Formula, Space group, Case, Method, Remark, Result
perovskite-type NaTaO3, -, "(111) film at +2% biaxial strain, space group P21/c, pseudocubic axes a ≤ b ≤ c", PBEsol, the same calculation in r2SCAN+rVV10 missed its lab check; r2SCAN+rVV10 missed a lab check of how strain shifts anatase's soft mode; the soft mode is very sensitive to the pseudopotentials, soft-mode frequency along a 46 cm-1; soft-mode frequency along b 46 cm-1; soft-mode frequency along c 45 cm-1; soft-mode share of the ionic permittivity along a 0.53; soft-mode share of the ionic permittivity along b 0.53; soft-mode share of the ionic permittivity along c 0.93
(001) silicon with a nitrided SiO2 dielectric, -, O atom (bonded to 2 Si at 1.64 to 1.65 Å with an angle of 127°; 2.8 Å from the defect's centre; 1.9 Å into the amorphous SiO2 from the interface) at a Si dangling bond (backed by three Si) with added OH (charge 0; 0.1 Å into the Si from the interface) in a stack, PBEsol ΔSCF on HSE06 geometries, atoms' shifts narrowly missed their lab check; one small model of the interface, core-level O 1s binding-energy shift (relative to the same atom without the defect) 0.33 eV; initial-state part of the O 1s shift (relative to the same atom without the defect) 0.41 eV; final-state (screening) part of the O 1s shift (relative to the same atom without the defect) -0.08 eV
one Sc adatom on free-standing monolayer h-BN with a Stone-Wales defect, -, -, HSE06+rVV10 on r2SCAN+rVV10 geometries, the same calculation in r2SCAN+rVV10 missed its lab check, "binding energy (at its deepest site, against the free atom, positive if bound) 4.42 eV; energy relative to an adatom on the pristine sheet (at its deepest site) -4.13 eV"
single Co adatom on the Cu_0.75Bi_0.25 top layer of Cu(100), -, -, RPBE, "not checked against measurements; the adatom is metastable, as it's lower once it enters or rearranges the surface; the added element's arrangement is assumed", hopping diffusion barrier in the easiest direction 0.386 eV; barrier for exchange with a surface atom 0.074 eV
bare (101) surface of anatase TiO2, -, "ordered monolayer of the phosphonic acid C6H6F9O3P (R-PO(OH)2 → RPO3H* + H*, R = 1H,1H,2H,2H-perfluorohexyl, H* on a surface anion), 2.58 molecules per nm², 1 per cell", rev-vdW-DF2, this kind of calculation missed its lab check, "monolayer thickness (from the uncoated surface's top atom to the molecules', not counting H) 7.8 Å"
Si3Ge (P-4m2) with Te on 0.521% of the Si sites (1.9×10²⁰ cm⁻³), -, "ordered alloy, periodic array of neutral dopants, site beside 2 Si and 2 Ge, at the undoped r2SCAN lattice, site symmetry mm2, no spin-orbit coupling", TASK on r2SCAN geometries, "not checked against measurements; another form is close in energy, and other methods may prefer it; its carriers are neither clearly free nor bound", share of the conduction band edge on Te 1.7 %; spin splitting of the conduction band edge (minority minus majority) 0.008 eV
ordered Ga0.5Al0.5Sb, P-4m2, "Ru incorporated on the Ga sublattice, an ordered alloy", r2SCAN+rVV10, this charge state isn't settled, "distance from the Ru atom to its nearest neighbour, Sb (charge -1) 2.56 Å; displacement of the Ru atom from the lattice site (charge -1) 0.01 Å"
"As dangling bond (backed by one Al, one Ga and one In) near the interface of Al2O3 on As-terminated In0.5Ga0.5As(001)", -, "1.1 Å into the In0.5Ga0.5As from interface 1, the upper As-terminated (001) face of In0.5Ga0.5As against Al2O3, total charge 0, reaction: As-H + H′2 → As-H′ + HH′", r2SCAN+rVV10, "one path at one site in one model; an end point may not be fully relaxed; more than one step, with one saddle converged; the path dips below its end; not checked against measurements", reverse barrier 0.71 eV
hydroxylated (101) face of α-cristobalite SiO2 with 4.9 OH nm⁻² present as single silanols, -, "band of the antisymmetric Sn-O stretch of OH bonded to Sn (one mode per cell) at the reacting site before the step Sn-O-H* + HfCl4 → Sn-O-HfCl3* + HCl (earlier: SnCl4 binds at O-H and loses Cl as HCl, then H2O replaces the grafted group's Cl with OH, releasing HCl (three times)), 1.6 nm² cell", rev-vdW-DF2, such values missed their lab check in r2SCAN+rVV10, harmonic wavenumber 568 cm-1
a-In-Zn-O (cation ratio In:Zn = 2:1), -, "In atom (bonded to 5 O; 3.56 Å from the defect) at interstitial H (charge +1; as a hydroxyl; nearest metals In at 2.6 Å, In at 2.6 Å, In at 2.6 Å, In at 2.7 Å and Zn at 2.8 Å)", HSE06 on r2SCAN geometries, "such values missed their lab check, which had only other elements; a learned potential made the glass; includes a lasting rearrangement of the glass", quadrupole coupling C_Q of ¹¹⁵In 180 MHz
monoclinic hafnium dioxide, P2_1/c, "Si incorporated on the Hf sublattice complexed with La incorporated on the Hf sublattice, charge 0, spin 1/2, about C1 symmetry, nucleus: Hf with 7 O at 2.04 to 2.23 Å, 2.17 Å from the atom with the most spin", DD-PBE0 on HSE06 geometries, "a lower, rearranged state exists", net spin on the atom (in its Voronoi cell) -0.005 electrons
reaction 27 Mo2N(s) + Mo((CH3)3CN)2(N(CH3)2)2(g) → 12 Mo2C(s) + 31 MoN(s) + 15 H2(g), -, -, optB88-vdW//rev-vdW-DF2, "this method missed its lab check, putting depositions too far uphill", electronic reaction energy -5.97 eV; reaction free energy with each gas at 1 bar (200 °C) -15.30 eV; reaction free energy with each gas at 1 bar (300 °C) -16.53 eV; reaction free energy with each gas at 1 bar (400 °C) -17.77 eV
amorphous InGaZnO_x (In/Ga/Zn molar ratio 10/1/1), -, H that isn't a hydroxyl's at an O vacancy holding one H (charge 0; with one electron trapped on metals), r2SCAN, not checked against measurements; a learned potential made the glass; such forms are almost never the stable ones; most sites may ionize in a larger cell; some sites have a separate and much higher structure than the next lower charge's, isotropic ¹H hyperfine coupling (mean over 6 sites) 76 MHz; isotropic ¹H hyperfine coupling (lowest of 6 sites) 14 MHz; isotropic ¹H hyperfine coupling (highest of 6 sites) 302 MHz; scatter (1σ) of the isotropic ¹H hyperfine coupling (over 6 sites) 112 MHz
gas-phase conversion of TaI5 to Ta(CH3S)I4 via protonolysis by CH3SH with release of HI, -, -, r2SCAN-D4//ωB97X-D3(BJ), the same calculation in ωB97M-V missed its lab check on transition metals' reaction enthalpies, reaction enthalpy at 298 K 3.9 kJ/mol
bare GaAs(110) surface, -, "surface Ga atom (bonded to 3 As, and to N of the adsorbate; 0.1 Å below the adsorbate-free surface's top heavy atom) beside the adsorbed product of the step NH3 → NH2* + H* (NH3 dissociates at a bond to H), coverage 0.74 per nm²", PBEsol ΔSCF on r2SCAN+rVV10 geometries, "its lab check passed, but had no case like this; the product may have lower forms", core-level Ga 2p3/2 binding-energy shift (relative to the substrate's own line) -0.25 eV
surface reaction Ta(CH3O)4(NH)(ads) + H(ads) → Ta(CH3O)3(NH)(ads) + CH3OH(ads) on N-terminated ε-TaN(10-11), -, -, RPBE//rev-vdW-DF2, this method puts whole depositions too far uphill, reaction energy (each species adsorbed separately) 0.27 eV
a-Ga-Zn-O (cation ratio Ga:Zn = 1:5), -, "O atom (bonded to 1 Ga and 2 Zn at 1.83 to 2.00 Å), defect-free, quenched sample 7", r2SCAN with semicore states, such values missed their lab check; a learned potential made the glass, quadrupole coupling C_Q of ¹⁷O -1.86 MHz
Ru_Co at the Σ9 (221)[1-10] STGB in fluorite-structured CoSi2, -, one solute atom per 1.27 nm², PBEsol, not checked against measurements; the fracture surfaces are metastable, Rice-Wang change in the work of separation per solute atom (negative if embrittling) (solute at its most stable site on either fracture surface) -0.24 eV
gas-phase abstraction Nb((CH3)3CN)(N(CH3)2)3 + CH3 → Nb((CH3)3CN)(CH3NCH2)(N(CH3)2)2 + CH4, -, -, ωB97M-V//ωB97X-D3(BJ), -, Eckart tunneling factor at the highest transition state (100 °C) 4.5; Eckart tunneling factor at the highest transition state (200 °C) 2.5; Eckart tunneling factor at the highest transition state (300 °C) 1.8; Eckart tunneling factor at the highest transition state (400 °C) 1.5
"RhCl3* → RhCl2* + Cl* elementary reaction on Si-terminated MnP-type RhSi ((011) facet, axes b < a < c) with an H precoverage of 15.2 per nm²", -, 1.58 nm² cell, RPBE//rev-vdW-DF2, an adsorbed state may be short-lived; the saddle has no imaginary mode on a rigid slab, activation barrier from the adsorbed reactant 0.96 eV
hydroxylated wurtzite ZnO(0001) with 5.6 bridging OH/nm², -, "reaction OH* + H2S → SH* + H2O (surface group's replacement), 1.08 nm² cell", r2SCAN+rVV10, the polar slab has an unscreened field; the saddle covers only a later part of the step, zero-point correction to the activation barrier (from the start of the path) -0.06 eV; zero-point correction to the transition-state energy (relative to the separated reactants) 0.13 eV
the reaction Si3H8* → SiH3SiH2* + SiH3* on Si-terminated IrSi(011) (axes b < a < c) precovered with 7.6 Si per nm², -, 1.57 nm² cell, optB88-vdW//rev-vdW-DF2, the same calculation in rev-vdW-DF2 missed its lab check on clean surfaces' barriers, activation barrier from the adsorbed reactant 0.75 eV; reverse activation barrier from the separately adsorbed products 1.86 eV; energy of the transition state relative to the gas-phase reactant 0.07 eV
a bilayer of BiTeBr (Te-Bi-Br from the bottom) on BiTeBr (Br-Bi-Te from the bottom) in AcB CbA stacking, -, "sites lettered from the bottom, anions in capitals", optB86b-vdW, not checked against measurements, interlayer shear mode of rigid layers 11.3 cm-1; interlayer breathing mode of rigid layers 23.4 cm-1
the aqueous half-reaction [Ni(NH3)3(H2O)3]³⁺ + e⁻ ⇌ [Ni(NH3)3(H2O)3]²⁺, -, -, r2SCAN-D4/SMD//B3LYP-D4 with no outer waters and a literature proton hydration energy, the same calculation in ωB97M-V/SMD missed its lab check; the method's mean absolute error on like measurements is 0.26 V, standard reduction potential vs SHE 1.74 V
amorphous InGaZnO_x (In/Ga/Zn molar ratio 2/1/2), -, metal atom (of those within 4 Å) whose 1s level changes most at interstitial H (charge +1), HSE06 ΔSCF on r2SCAN geometries, "not checked against measurements; a learned potential made the glass; without the cell's charged background, about 0.2 eV higher per unit of positive charge; some sites aren't minima in HSE06; some sites include a lasting rearrangement of the glass", "core-level Zn 2p binding-energy shift (relative to its element's mean in the defect-free film, mean over 14 sites where that is Zn) 0.05 eV; core-level Zn 2p binding-energy shift (relative to its element's mean in the defect-free film, lowest of 14 sites where that is Zn) -0.72 eV; core-level Zn 2p binding-energy shift (relative to its element's mean in the defect-free film, highest of 14 sites where that is Zn) 0.64 eV"
amorphous Al2O3 surface with OH at an areal density of 7.2 nm⁻², -, "N atom (in C16H41HfN4; bonded to H, 2 C and Hf) of reacted Hf(NEt2)4 (turned into C16H41HfN4 (with H from the slab, on O)), coverage 0.45 per nm²", r2SCAN ΔSCF on r2SCAN+rVV10 geometries, "its lab check passed, but had no case like this; one small patch, and a learned potential made the glass; the surface is metastable, as it has a lower form; other products may be lower", "core-level N 1s binding energy (from the vacuum level of the adsorbate-free surface, calibrated to one measured line) 404.24 eV"
"AlN(0001), with three F for every four top Al atoms", -, "surface F atom (bonded to Al; 0.1 Å below the adsorbate-free surface's top heavy atom; one of 4 alike) beside intact adsorbed acetic acid, coverage 1.00 per nm²", r2SCAN ΔSCF on r2SCAN+rVV10 geometries, "its lab check passed, but had no case like this; the slab has an unscreened polarization field; the slab's own field lowers the top's lines by roughly 0.55 eV against the substrate's; a bond of the surface opens", "core-level F 1s binding energy (from the vacuum level of the adsorbate-free surface, calibrated to one measured line) 690.45 eV"
gaseous Ta(N(CH3)2)4I, -, -, ωB97X-D3(BJ), -, dipole moment 4.95 D
InAl3P4, P-43m, "Br on P's site, an ordered alloy, in the growth that favours it most, with chemical potentials relative to the elements of -1.55 eV for Br and -0.76 eV for P", r2SCAN with HSE06 band edges, not checked against measurements, formation energy with Fermi level at valence band top (charge +2) -0.43 eV; formation energy with Fermi level at valence band top (charge +1) 1.57 eV; formation energy with Fermi level at valence band top (charge 0) 3.52 eV; formation energy with Fermi level in mid gap 1.97 eV
interstitial O near the interface of amorphous SiO2 on amorphous InGaZnO4 (model 2), -, "5.2 Å into the amorphous InGaZnO4 from interface 2, bonded to 1 O at charge +2, bonded to 1 Si + 2 Zn at charge -2, Fermi level at the VBM of amorphous InGaZnO4, against O2 molecules", HISS, one site in one model; its depth differs with its charge; not checked against measurements, formation energy (charge +2) -1.35 eV; formation energy (charge +1) -0.43 eV; formation energy (charge -1) 3.38 eV; formation energy (charge -2) 5.39 eV
bare NiAl(110) surface, -, "ordered monolayer of the phosphonic acid C12H27O3P (R-PO(OH)2 → RPO3H* + ½ H2, R = dodecyl), 3.46 molecules per nm², 2 per cell", BEEF-vdW on rev-vdW-DF2 geometries, not checked against measurements, "reaction energy per molecule (from the uncoated surface and the gas, negative if favourable) -2.85 eV; work function of the uncoated surface 4.91 eV"
"γ-InSe (R3m) with 2 % of the Se atoms substituted by Br, i.e. 3.4×10²⁰ Br per cm³", -, "bulk layered crystal, periodic array of neutral dopants, site beside 3 In (in its layer's upper half, along z), at the undoped r2SCAN+rVV10 lattice, site symmetry 3m, no spin-orbit coupling", r2SCAN on r2SCAN+rVV10 geometries, "the same calculation in HSE06 missed its lab check; another form is close in energy, and other methods may prefer it", rise of the absorption edge (undoped host with as many electrons in rigid bands) 0.831 eV; optical effective mass (undoped host with as many electrons in rigid bands) 0.314 m_e; unscreened plasma energy (undoped host with as many electrons in rigid bands) 1.22 eV